## gaseous AlMe(NCO), name: (isocyanato)(methyl)aluminium
binary-encounter-Bethe (BEB) theory on Hartree-Fock orbitals with an ωB97M-V threshold results
remark: not checked against measurements
electron-impact ionization rate coefficient (Maxwellian electrons, kT = 2 eV): 5e-16 m³/s
electron-impact ionization rate coefficient (Maxwellian electrons, kT = 3 eV): 2.9e-15 m³/s
electron-impact ionization rate coefficient (Maxwellian electrons, kT = 5 eV): 1.5e-14 m³/s
electron-impact ionization rate coefficient (Maxwellian electrons, kT = 10 eV): 7.2e-14 m³/s

## isolated neutral Rh–Cs diatomic system, spin-polarized (unrestricted), lowest state found
scalar-relativistic CCSD(T) results
remark: unlike r2SCAN's
net number of unpaired spins (0.7 Å apart): 2

## antipolar Pbca phase of Hf₀.₅Zr₀.₅O₂ with 6.25% cation-site Ta and 3.12% anion-site N substitution, stress-free, Hf₁₅Zr₁₅Ta₂O₆₂N₂ SQS supercell, one configuration
PBEsol results
remark: not checked against measurements
energy relative to the polar Pca21 phase: -12.4 meV per formula unit

## reaction C6H6* → cyclo[CCHCHCHCHCH]* + H* on Si-terminated C54-TiSi2(111) precovered with 18.4 Si per nm², slab cell with a surface area of 1.36 nm²
optB88-vdW//rev-vdW-DF2 results
remark: the same calculation in rev-vdW-DF2 missed its lab check on clean surfaces' barriers; the surface itself rearranges; the layer rearranges into a lower form than its reference; the layer is metastable; only an estimate, as no saddle converged
energy of the transition state relative to the gas-phase reactant: -0.13 eV

## orthorhombic Hf₀.₅Zr₀.₅O₂ capacitor with W(001) electrodes and 6.0 excess oxygen atoms per nm², O atom (bonded to 1 W at 1.92 Å and 2 Zr at 2.09 Å; 1.7 Å into the orthorhombic Hf0.5Zr0.5O2 from the electrode's outer plane that the polarization points towards) in a stack
LAK ΔSCF on r²SCAN geometries results
remark: atoms' shifts narrowly missed their lab check; one small model of the interface; the stack has a lower, rebuilt form; the oxide's binding energies are probably too high
core-level O 1s binding energy (from the Fermi level, calibrated to one measured line): 530.29 eV

## amorphous phase of InGaZnO₄ (3 K/ps quench), Ga atom (bonded to 4 O at 1.84 to 1.93 Å) (the lower in coupling of 2 such), defect-free quenched configuration #4
HSE06 on r²SCAN geometries results
remark: such values missed their lab check; a learned potential made the glass
quadrupole coupling C_Q of ⁷¹Ga: -16.6 MHz

## interstitial C at the Σ7 (321)[-111] symmetric tilt grain boundary in CsCl-type NiAl, one solute per 0.92 nm² of boundary area
RPBE results
remark: not checked against measurements
Rice-Wang change in the work of separation per solute atom (negative if embrittling) (solute at its most stable site on either fracture surface): 0.05 eV

## a free-standing (001) film of 6 cation layers cut from monoclinic (P21/c) ZrO2, with 3 H2O taken up on each face per 27 Å² cell
one-shot HSE06 on r²SCAN+rVV10 orbitals and geometries results
remark: not checked against measurements; some molecules are loosely bound and turn easily; sensitive to the arrangement of H; the k-mesh can miss a band edge
ionisation energy (face with the higher vacuum level): 7.91 eV
ionisation energy (face with the lower vacuum level): 6.95 eV
electron affinity (face with the higher vacuum level): 2.46 eV
electron affinity (face with the lower vacuum level): 1.50 eV
calculated band gap (counting any surface states): 5.5 eV